Calculated properties

We ran r²SCAN+rVV10 on TiO2 (anatase, 16 f.u. cell, 1 Ge in place of Ti) (sp. gr. P-4m2, zero applied stress) (remark: not checked against measurements) and found that its lattice constant along the shortest axis is 3.766 Å, its median cell edge length is 3.766 Å, its max(a, b, c) is 9.533 Å, its cell volume per formula unit is 33.80 Å^3 and its maximum atomic offset with respect to the ideal structure is 0.09 Å.
When anatase TiO2 with 2 Nd for Ti and 1 O vacancy in 12 formula units (lowest arrangement found, stress-free, space group P1) is calculated with r²SCAN+rVV10 (remark: not checked against measurements; the anatase cell is partly reconstructed), the lattice constant along the shortest axis is 3.534 Å, the median cell edge length is 3.648 Å, the max(a, b, c) is 11.217 Å, the cell volume per formula unit is 35.86 Å^3 and the maximum atomic offset with respect to the ideal structure is 1.39 Å.
We ran r²SCAN+rVV10 on brookite TiO2 with 1 Al for Ti and 1 Sb for Ti in 16 formula units (space group P1, fully optimized lattice, most stable atomic arrangement found) (remark: not checked against measurements; the brookite cell's phonons weren't tested) and found that its lattice constant along the shortest axis is 5.128 Å, its median cell edge length is 5.440 Å, its max(a, b, c) is 9.161 Å, its cell volume per formula unit is 31.94 Å^3 and its maximum atomic offset with respect to the ideal structure is 0.13 Å.
When 4H-BiAlO3 (stress-free, space group Cmc21) is calculated with r²SCAN+rVV10 (remark: not checked against measurements; the 4H hexagonal cell's phonons weren't tested), the lattice constant along the shortest axis is 5.444 Å, the median cell edge length is 5.444 Å, the max(a, b, c) is 9.530 Å, the cell volume per formula unit is 62.67 Å^3 and the maximum atomic offset with respect to the ideal structure is 1.02 Å.
When F-doped α-PbO2-type TiO2 (4 F_O + 1 V_Ti per 16 f.u.) (space group C2, fully optimized lattice, most stable atomic arrangement found) is calculated with r²SCAN+rVV10 (remark: not checked against measurements; the α-PbO2-type cell's phonons weren't tested), the lattice constant along the shortest axis is 4.536 Å, the median cell edge length is 4.890 Å, the max(a, b, c) is 5.509 Å, the cell volume per formula unit is 30.55 Å^3 and the maximum atomic offset with respect to the ideal structure is 0.14 Å.
When Lu-doped brookite TiO2 (2 Lu on Ti sites and 1 oxygen vacancy per 8 f.u.) (minimum-energy configuration among those examined, no residual stress, sp. gr. P-1) is calculated with r²SCAN+rVV10 (remark: not checked against measurements; the brookite cell is partly reconstructed; the brookite cell's phonons weren't tested), the lattice constant along the shortest axis is 5.059 Å, the median cell edge length is 5.202 Å, the max(a, b, c) is 10.089 Å, the cell volume per formula unit is 32.86 Å^3 and the maximum atomic offset with respect to the ideal structure is 1.11 Å.
We ran r²SCAN+rVV10 on α-PbO2-type TiO2 with 2 Si for Ti in 8 formula units (one quasi-random cell, stress-free, space group Pc) (remark: not checked against measurements; the α-PbO2-type cell's phonons weren't tested) and found that its lattice constant along the shortest axis is 4.447 Å, its median cell edge length is 4.784 Å, its max(a, b, c) is 5.349 Å, its cell volume per formula unit is 28.45 Å^3 and its maximum atomic offset with respect to the ideal structure is 0.19 Å.
When the alpha-PbO2-type polymorph of TiO2 with 1 lutetium and 1 tantalum co-substituted for titanium in every 8 formula units (space group C2, fully optimized lattice, most stable atomic arrangement found) is calculated with r²SCAN+rVV10 (remark: not checked against measurements; functionals give different forms of the α-PbO2-type cell; the α-PbO2-type cell's phonons weren't tested), the lattice constant along the shortest axis is 4.636 Å, the median cell edge length is 4.962 Å, the max(a, b, c) is 5.549 Å, the cell volume per formula unit is 31.91 Å^3 and the maximum atomic offset with respect to the ideal structure is 0.28 Å.
We ran r²SCAN+rVV10 on the α-PbO2-type polymorph of TiO2 with 1 Sr-for-Ti and 2 F-for-O substitutions in 16 f.u. (space group C2, fully optimized lattice, most stable atomic arrangement found) (remark: not checked against measurements; the α-PbO2-type cell is partly reconstructed; the α-PbO2-type cell's phonons weren't tested) and found that its lattice constant along the shortest axis is 4.583 Å, its median cell edge length is 4.969 Å, its max(a, b, c) is 5.539 Å, its cell volume per formula unit is 31.53 Å^3 and its maximum atomic offset with respect to the ideal structure is 0.45 Å.
When TiO2 (anatase, 12 f.u.) with 2 of the Ti sites occupied by In and 1 of the O sites vacant (space group P1, fully optimized lattice, most stable atomic arrangement found) is calculated with r²SCAN+rVV10 (remark: not checked against measurements), the lattice constant along the shortest axis is 3.768 Å, the median cell edge length is 3.851 Å, the max(a, b, c) is 9.972 Å, the cell volume per formula unit is 36.18 Å^3 and the maximum atomic offset with respect to the ideal structure is 0.62 Å.
We ran r²SCAN+rVV10 on Lu-doped α-PbO2-type TiO2 (2 Lu_Ti + 1 V_O per 16 f.u.) (space group P1, fully optimized lattice, most stable atomic arrangement found) (remark: not checked against measurements; the α-PbO2-type cell is partly reconstructed; the α-PbO2-type cell's phonons weren't tested) and found that its lattice constant along the shortest axis is 4.617 Å, its median cell edge length is 4.978 Å, its max(a, b, c) is 5.496 Å, its cell volume per formula unit is 31.56 Å^3 and its maximum atomic offset with respect to the ideal structure is 0.55 Å.
We ran r²SCAN+rVV10 on brookite TiO2 with 4 Al for Ti and 4 Sb for Ti in 8 formula units (lowest arrangement found, stress-free, space group Pca21) (remark: not checked against measurements; the brookite cell's phonons weren't tested) and found that its lattice constant along the shortest axis is 5.138 Å, its median cell edge length is 5.426 Å, its max(a, b, c) is 9.081 Å, its cell volume per formula unit is 31.65 Å^3 and its maximum atomic offset with respect to the ideal structure is 0.12 Å.